Calculated properties

With DFT (PBE), we obtain for gallium incorporated on the silicon sublattice in orthorhombic Si2N2O (disilicon dinitride oxide) [Cmc2_1] (1-in-12 replacement) a calculated widest gap in the density of states around EF of 4.595 eV and a calculated gap between the highest occupied and lowest unoccupied levels of 0.000 eV.
Calculations on tellurium incorporated on the chlorine sublattice in a sheet of PbCl2 (lead chloride) (Te doping level: 4.17%) with HSE06 hybrid DFT yield a calculated widest gap in the density of states around EF of 2.430 eV, a calculated gap between the highest occupied and lowest unoccupied levels of 0.833 eV, a total spin magnetic moment of the cell of 1 Bohr magnetons and a largest single-site spin moment (m_max) of 0.415 Bohr magnetons.